First-principles data

Calculations on a rhodium atom occupying a lead lattice site (Rh$_{\mathrm{Pb}}$) in tetragonal perovskite PbTiO$_{3}$ (chemical potentials referenced to the elemental phases) with HSE06 (remark: a hybrid suits this metal reservoir poorly; not checked against measurements) yield a defect formation enthalpy with the Fermi energy at midgap of 1.88 eV, a most stable charge state with the Fermi level at midgap of -1 e, a defect formation energy ΔH$_{D}$,q (q = +1, E$_{F}$ = E$_{V}$) of 1.17 eV, a defect formation energy ΔH$_{D}$,q (q = 0, E$_{F}$ = E$_{V}$) of 2.00 eV and a defect formation energy ΔH$_{D}$,q (q = -1, E$_{F}$ = E$_{V}$) of 3.43 eV.

Calculations on an O atom (bonded to 1 In and 3 Zn; to 1 In and 4 Zn without the defect; 2.90 Å from the defect) at interstitial H (charge -1; as H on metal; nearest metals Zn at 1.6 Å, Zn at 1.7 Å, Zn at 2.9 Å, Zn at 3.2 Å and Zn at 3.2 Å) in amorphous ternary oxide containing indium and zinc in a mole ratio of 1 to 5 with HSE06 on r2SCAN geometries (remark: such values missed their lab check; a learned potential made the glass; usually not the lowest form at this charge; includes a lasting rearrangement of the glass) yield an electric quadrupole coupling constant C_Q of the O-17 nucleus of 1.85 MHz.

With r²SCAN, we obtain for S bound to the Al vacancy in AuAl$_{2}$ [#225] (sulfur with 4 Au and 6 Al in its coordination shell) (remark: rough, from a coarse k-mesh) a relaxation volume of 0.7 Å^3.

With PBE0-D3(BJ)/SMD//B3LYP-D4, we obtain for HF$_{2}$⁻ attack on the Si-Si bond of Si(OH)$_{3}$-SiH$_{2}$CH$_{3}$ in aqueous solution (carbon-doped silicon cluster model) (3 added explicit waters, c(etchant) = 1 mol/L, along the associative path) (remark: this method missed its lab check; the change with temperature is unreliable) a log10 k (Eyring, per bond, k in s⁻¹, 80 °C, 1 M etchant) of -1.8.

With r²SCAN, we obtain for Si on Ga's site with added H near the interface of Al2O3 on GaN(0001) (0.9 Å into the GaN from interface 1, the Ga face, (0001), of GaN against Al2O3) (remark: one site in one model; the passivant doesn't stay bonded at the defect; not checked against measurements) a hydrogen binding energy relative to the interstitial 5.1 Å inside GaN, with the Fermi level at the valence band maximum of GaN (positive if bound) of 0.85 eV and an energy gained by moving H from an interstitial site 5.1 Å into GaN to the bound site, E$_{F}$ at the gap centre of GaN of 0.85 eV.

With rev-vdW-DF2, we obtain for the band of the antisymmetric N-H stretch of NH2 bonded to Si (the higher in wavenumber of 2 such; one mode per cell) at the reacting site before the step N-H* + Hf(NMe2)4 → N-Hf(NMe2)3* + HNMe2 on amorphous Si$_{3}$N$_{4}$ surface terminated with 4.3 NH$_{2}$ and 4.3 NH groups per nm² (cell covering 1.2 square nanometres) (remark: not checked against measurements; one small patch, and a learned potential made the glass) an I$_{IR}$ per cell (E ⊥ surface) of 2.9 km/mol.

With ωB97M-V/SMD//B3LYP-D4, we obtain for the fourth intermediate in the aqueous oxidation of the Ge-Si bond of Ge(OH)3-SiH3 (a cluster model of SiGe) by peracetic acid with HF (3 further explicit waters, etchant at 1 mol/L, its parts already together, multistep oxidation; at this point: with the bond broken and nothing in its place) an intrinsic atomic orbital (IAO) charge on the Ge center of 0.85 e and a q$_{IAO}$(leaving Si) of 1.09 e.

With HSE06, we obtain for a gold atom occupying a gallium lattice site (Au$_{\mathrm{Ga}}$) in GaAs (charge +1, spin 3/2, about C3v symmetry, nucleus: Ga with 4 As at 2.45 to 2.46 Å, 4.03 Å from the atom with the most spin, mean of 6 alike) (remark: the ground state is unsure; the isotropic part lacks core polarization) a principal value of A(⁶⁹Ga) closest to zero of -8.57 MHz, a middle principal value of A(⁶⁹Ga) by magnitude of -14.2 MHz and a ⁶⁹Ga A-tensor eigenvalue of largest magnitude of -14.6 MHz.

With DD-r2SCAN, we obtain for a pair made of a vacant oxygen site and a nitrogen atom occupying an oxygen lattice site (Va$_{\mathrm{O}}$–N$_{\mathrm{O}}$) in monoclinic HfO$_{2}$ (O sites: CN = 3 to Hf, d$_{avg}$ = 2.08 Å, and CN = 3 to Hf, d$_{avg}$ = 2.08 Å, M = 0 μB (q = +3), 1 μB (q = +2), metastable at q = +2) (remark: one charge is never the lowest (negative U); such values missed their lab check) an energy released on relaxing charge state +3 from the equilibrium geometry of charge state +2 to its own of 1.28 eV, a Huang–Rhys factor in charge state +3, starting from the geometry of charge state +2 of 43, an effective vibrational energy ħΩ of the charge +3 state along the +3/+2 configuration coordinate of 25 meV, an energy released on relaxing charge state +2 from the equilibrium geometry of charge state +3 to its own of 1.25 eV, a Huang–Rhys factor in charge state +2, starting from the geometry of charge state +3 of 41 and an effective vibrational energy ħΩ of the charge +2 state along the +3/+2 configuration coordinate of 26 meV.

With r2SCAN+rVV10 with HSE06 band edges, we obtain for a gadolinium atom occupying a bismuth lattice site (Gd$_{\mathrm{Bi}}$) in BiSbTe$_{3}$ [#10] (alloy with ordered site occupancies) (remark: this method missed its lab check) an only stable charge state of 0.00 e.

Calculations on an O atom (bonded to 2 In and 2 Ga; 2.78 Å from the defect) at interstitial H (charge -1; as H on metal; nearest metals Zn at 1.6 Å, In at 2.6 Å, Zn at 2.7 Å, Ga at 3.1 Å and Zn at 3.1 Å) in amorphous multicomponent oxide with In, Ga and Zn cations in a mole ratio of 5:1:6 with LAK on r2SCAN geometries (remark: such values missed their lab check; a learned potential made the glass; usually not the lowest form at this charge; includes a lasting rearrangement of the glass) yield an electric quadrupole coupling constant C_Q of the O-17 nucleus of 3.30 MHz.

Calculations on a pair made of a sulfur atom occupying a phosphorus lattice site and a nitrogen atom occupying a phosphorus lattice site (S$_{\mathrm{P}}$–N$_{\mathrm{P}}$) in InP (charge +1, Cs symmetry, local vibrational mode: the 3rd highest of 3) with r²SCAN yield a harmonic vibrational frequency of 417 1/cm, a vibrational wavenumber in the harmonic approximation using a cell with 64 sites and a single k point of 414 1/cm and a harmonic wavenumber after ¹⁴N → ¹⁵N isotopic substitution at the defect N atom of 404 1/cm.

Calculations on interstitial Fe in 2H-MoTe2 [P63/mmc] with r2SCAN+rVV10 (remark: a lower state may be missing) yield an unpaired-spin count for q = +1 of 3, an unpaired-spin count for q = 0 of 2, an unpaired-spin count for q = -1 of 3, a local magnetic moment on the Fe atom in charge state +1, within its PAW sphere of 2.29 μ_B, a local magnetic moment on the Fe atom in charge state 0, within its PAW sphere of 2.05 μ_B and a local magnetic moment on the Fe atom in charge state -1, within its PAW sphere of 2.15 μ_B.

Calculations on an O atom (neighbours Zn at 1.96 Å (which has 4 O), Zn at 2.00 Å (4 O), In at 2.13 Å (5 O), In at 2.19 Å (5 O)) in amorphous multicomponent oxide with In, Ga and Zn cations in a mole ratio of 1:1:4 (no defects, quench #5) with LAK ΔSCF on r2SCAN geometries (remark: not checked against measurements; a learned potential made the glass) yield an O 1s core-level binding energy shift relative to the O average in the defect-free film of -0.29 eV.

With r2SCAN+rVV10 on rev-vdW-DF2 geometries, we obtain for an ordered monolayer of the alkene C8H8 (Ge-H* + R-CH=CH2 → Ge-CH2CH2R*, R = phenyl) on H-terminated Ge(111) (one H per surface Ge atom) (surface density 4.81 molecules per nm², 2 in each cell) (remark: not checked against measurements) a grafting energy per molecule from the vapour onto the ungrafted surface (favourable when negative) of -1.55 eV.

With DD-PBE0 on HSE06 geometries, we obtain for a pair made of a vacancy and a substitutional germanium atom (Va$_{\mathrm{C}}$–Ge$_{\mathrm{C}}$) in cubic diamond (C) (charge -1, spin 1/2, about C2h symmetry, nucleus: Ge with 6 C at 2.00 to 2.02 Å, part of the defect, 2.02 Å from the atom with the most spin) a germanium-73 quadrupole coupling constant (QCC) of 21.5 MHz and a local spin population from Voronoi analysis of -0.002 electrons.

With r2SCAN+rVV10, we obtain for the etch step Cl(g) → Cl (on its neighbour Si), with none of the surface's bonds parted (the first reaction of Cl• near the C-Si back bond of (*Si)2(*SiCl)CCl; C in place of the reacting Si atom) on Si(100)-(2×1), with one Cl on each dimer atom (1.18 nm² cell) (remark: this method missed its lab check on barriers; another bond may react more easily; its electronic state is in doubt; semilocal DFT tends to lower or remove radicals' barriers; the etchant has already bound at the start; the saddle may be that of another motion; without the halogen atom's spin-orbit coupling) a transition state energy with respect to the separated reactants of -1.30 eV.

With ωB97M-V/SMD//B3LYP-D4, we obtain for the intermediate in the aqueous oxidation of the Si-Si bond of SiH2F-SiH3 (a cluster model of silicon) by peracetic acid with HF (3 further explicit waters, etchant at 1 mol/L, its parts already together, multistep oxidation; at this point: adduct) a Si(central)–Si(leaving) Wiberg index of 0.93, an intrinsic atomic orbital (IAO) charge on the Si center of 0.92 e, a q$_{IAO}$(leaving Si) of 0.32 e and a Wiberg bond order (WBO) of the new silicon–oxygen bond of 0.36.

With B3LYP-D4/C-PCM with no outer waters, we obtain for aqueous [CuF4(H2O)2]⁻ (octahedral, triplet) a min. bond length (Cu-F) of 1.889 Å, a longest Cu–F bond length of 1.907 Å and a Cu–OH₂ distance of 2.094 Å.

Calculations on a Ga atom (with a share of the trapped electrons; neighbours O at 1.88, 1.90, 2.05 and 2.14 Å; nearest metal Ga at 2.44 Å; 3.93 Å from the defect) at an O vacancy holding one H (charge -1; as H on metal; the missing O was bonded to 1 In, 2 Ga and 1 Zn; nearest metals Ga at 1.7 Å, Zn at 2.1 Å, In at 2.3 Å, Ga at 2.6 Å and Ga at 3.4 Å) in amorphous multicomponent oxide with In, Ga and Zn cations in a mole ratio of 1:4:1 with r²SCAN (remark: not checked against measurements; a learned potential made the glass; metals trap two of the electrons, and in HSE06 such forms are almost never as stable as charge +1; includes a lasting rearrangement of the glass; without the cell's charged background, about 0.2 eV higher per unit of positive charge; with the core hole its sign may differ) yield an initial-state Ga 1s core-level binding energy shift relative to the Ga average in the defect-free film of -0.01 eV and a Ga 1s binding energy shift in the initial-state approximation, relative to the same atom without the defect of -0.14 eV.

Calculations on sodium diffusion via vacancies in PtAl$_{2}$ [#225] (Al-substitutional, in a pair with V_Al, rich limits at Δμ$_{i}$ = 0 or zero vacancy formation energy, whichever is reached first, without other compounds) with r²SCAN (remark: this method missed its lab check; diffusion in real samples may be far faster) yield an activation energy of diffusion with equilibrium vacancies, Pt-rich of 1.69 eV and an activation energy of diffusion with equilibrium vacancies, Al-rich of 3.14 eV.

With r2SCAN+rVV10 on r2SCAN geometries, we obtain for Mo_i in amorphous GeSe (q = +5 e, Fermi level in mid-gap, arithmetic mean over the global-minimum sites of the cells) (remark: not checked against measurements; a learned potential made the glass) a dissolution energy relative to bulk Mo of 2.57 eV and a solution energy relative to an isolated Mo atom of -3.42 eV.

With r2SCAN ΔSCF on r2SCAN+rVV10 geometries, we obtain for a C atom (in C3NiO3; bonded to O and Ni; one of 3 alike) of the adsorbed product of the step Ni(CO)4 → Ni(CO)3* + CO* on adsorbate-free Al(111) (θ = 0.91 nm⁻²) (remark: its lab check passed, but had no case like this; the product may have lower forms) a C 1s BE (vs. E$_{F}$, one-point calibration to experiment) of 286.49 eV.

Calculations on an O atom (bonded to 2 In and 2 Zn; to 2 In and 1 Zn without the defect; 3.73 Å from the defect) at an O vacancy holding one H (charge -1; as H on metal; the missing O was bonded to 2 In and 2 Zn; nearest metals In at 1.9 Å, Zn at 2.1 Å, Zn at 2.1 Å, In at 2.2 Å and Zn at 3.5 Å) in amorphous ternary oxide containing indium and zinc in a mole ratio of 1 to 2 with HSE06 on r2SCAN geometries (remark: such values missed their lab check; a learned potential made the glass; it may ionize in a larger cell; metals trap two of the electrons, and in HSE06 such forms are almost never as stable as charge +1) yield an electric quadrupole coupling constant C_Q of the O-17 nucleus of 3.11 MHz.

With HSE06 on r2SCAN geometries, we obtain for an O atom (bonded to 2 In and 1 Ga; 3.37 Å from the defect) at interstitial H (charge +1; as a hydroxyl; nearest metals Ga at 2.4 Å, Ga at 2.4 Å, In at 2.8 Å, In at 2.9 Å and Ga at 3.0 Å) in amorphous ternary oxide containing indium and gallium in a mole ratio of 1 to 1 (remark: such values missed their lab check; a learned potential made the glass; includes a lasting rearrangement of the glass) an electric quadrupole coupling constant C_Q of the O-17 nucleus of 4.50 MHz.

With r2SCAN+rVV10 on rescaled r2SCAN geometries, we obtain for O bound to the Ti vacancy in TiC [#225] (5 Ti and 2 C around the O atom, C of the host moved out of lattice position) (remark: not checked against measurements; the lone vacancy reconstructs, with host C displaced off the lattice sites) a vacancy trapping energy of interstitial oxygen neglecting zero-point energy (positive when trapping is favorable) of 4.10 eV and a zero-point-corrected vacancy binding energy E$_{bind}$ of interstitial O (ZPE from r2SCAN, positive when binding is favorable) of 4.10 eV.

With LAK on r2SCAN geometries, we obtain for an O atom (bonded to 3 In; to 4 In without the defect; 1.82 Å from the defect) at interstitial H (charge -1; as a hydroxyl; nearest metals In at 2.7 Å, In at 2.7 Å, In at 2.7 Å, In at 2.8 Å and Ga at 3.1 Å) in amorphous multicomponent oxide with In, Ga and Zn cations in a mole ratio of 3:1:1 (remark: such values missed their lab check; a learned potential made the glass; metals trap two of the electrons, and in HSE06 such forms are almost never as stable as charge +1; includes a lasting rearrangement of the glass) an electric quadrupole coupling constant C_Q of the O-17 nucleus of -2.45 MHz.

With harmonic transition-state theory on rev-vdW-DF2, we obtain for Al(CH$_{3}$)F$_{2}$* → AlF$_{2}$* + CH$_{3}$* on aluminum-terminated D0₂₃-phase ZrAl$_{3}$(110) (remark: this method missed its lab check on barriers) a decadic logarithm of the forward rate coefficient in s⁻¹ at 200 °C of 8.4, a decadic logarithm of the forward rate coefficient in s⁻¹ at 300 °C of 9.2, a decadic logarithm of the forward rate coefficient in s⁻¹ at 400 °C of 9.7, a log10 of the site-normalized backward rate constant in s⁻¹ at unit coverages, 300 °C of 12.5 and a log10 of the probability of reaction per surface impingement from the gas at 300 °C of 0.0.

With HSE06, we obtain for Ca on Y's site in cubic Y2O3 [Ia-3] (charge 0, spin 1/2, on the Y site with 6 O at a mean 2.28 Å, about C1 symmetry, nucleus: O with 4 Y at 2.25 to 2.33 Å, 2.84 Å from the atom with the most spin) (remark: a lower, rearranged state exists; the sign means little, as η is near 1) a ¹⁷O quadrupolar coupling constant C$_{Q}$ of 0.84 MHz and an EFG asymmetry parameter η of 0.90.

Calculations on the gas-phase dissociation Si(SiMe3)Cl3 → SiCl3 + SiMe3 with CCSD(T)//ωB97X-D3(BJ) (remark: not checked against measurements) yield a BDE at 0 K of 3.62 eV.

Calculations on an O atom (bonded to 4 In at 2.05 to 2.32 Å) in amorphous In-Zn oxide (In:Zn = 5:1) (defect-free, quenched sample 4) with LAK on r2SCAN geometries (remark: such values missed their lab check; a learned potential made the glass) yield an electric quadrupole coupling constant C_Q of the O-17 nucleus of -2.68 MHz.

Calculations on Hf on Si's site next to N on O's site in α-quartz SiO2 [P3221] (in its lowest form at each charge) with HSE06 (remark: not checked against measurements) yield a relaxation volume (charge state +1, electron reservoir at the VBM) of 10.6 Å^3 and a ΔV$_{rel}$ (q = +1, E$_{F}$ = E$_{C}$) of 27.4 Å^3.